Simulation summary

a-SiO2 (4.1 OH/nm²), bis(ethylcyclopentadienyl)ruthenium adsorbed on a full inhibitor layer of trimethoxy(propyl)silane (bound by Si(nPr)(OMe)3 + H* → SiC5H13O2* + CH4O; 2.8 per nm²), less one molecule per cell,, 1.45 nm² supercell / transition-state theory on rev-vdW-DF2//r2SCAN+rVV10 (remark: not checked against measurements; one patch of a glass that a learned potential made; the slab has a lower form; with estimated vibrations) / Arrhenius E_des for intact molecular desorption at 250 °C 0.63 eV / log10 of the rate coefficient for molecular desorption in s⁻¹ at 150 °C 10.7 / log10 of the rate coefficient for molecular desorption in s⁻¹ at 250 °C 12.1 / log10 of the rate coefficient for molecular desorption in s⁻¹ at 350 °C 13.1